Calculated properties

Within r2SCAN, from the Fermi surface, MoSc₂ in Cmcm is found to have a mean plasma frequency of 2.28 eV.
Within r2SCAN, from the Fermi surface, Ba₂Ge₃ in Cmcm is found to have a mean plasma frequency of 3.16 eV.